DFT results

rhombohedral GaInO₃(112̄0) surface (space group No. 161) (7.9 Å thick) was studied in MACE-MPA-0 (machine-learned potential), where its surface energy equals 1.09 J/m².
Within SevenNet-0 (machine-learned potential), E-phase NiSiTi(001) surface (3.5 Å thick) is found to have a surface energy of 2.10 J/m².
Within PBEsol, tetragonal CoFePd(100) surface (space group No. 107) (7.2 Å thick) (remark: doubtful: it includes the strain energy of another functional's geometry) is found to have a surface energy of 2.21 J/m².
Within LDA, the (10-10) surface of SnSi5C6 (space group P31m) (14.3 Å film) is found to have a surface energy of 2.83 J/m².
tetragonal Al₂NiRh(110) surface (space group No. 123) (8.4 Å thick) was studied in PBE, where its surface energy equals 1.60 J/m².
tetragonal N₅NbTi₄(100) surface (space group No. 87) (13.5 Å thick) was studied in PET-MAD-S 1.6 (machine-learned potential), where its surface energy equals 1.81 J/m².
thortveitite-type As₂Mg₂O₇(110) surface (15.3 Å thick) was studied in PBEsol, where its surface energy equals 0.57 J/m².
orthorhombic AlGa₂P₃(100) surface (space group No. 44) (11.7 Å thick) was studied in PET-MAD-S 1.6 (machine-learned potential), where its surface energy equals 0.93 J/m².
Within PET-MAD-S 1.6 (machine-learned potential), orthorhombic ordered Ta₀.₅Nb₀.₅As₀.₅P₀.₅(100) surface (space group No. 44) (10.1 Å thick) is found to have a surface energy of 2.49 J/m².
B2 TiZn(110) surface (10.9 Å thick) was studied in PBEsol, where its surface energy equals 2.11 J/m².
Within PBE, orthorhombic GeO₄Ti(010) surface (space group No. 65) (6.5 Å thick) is found to have a surface energy of 0.58 J/m².
Within PET-OMAD-S (machine-learned potential), orthorhombic ordered W₀.₅Mo₀.₅(010) surface (space group No. 65) (6.7 Å thick) is found to have a surface energy of 3.30 J/m².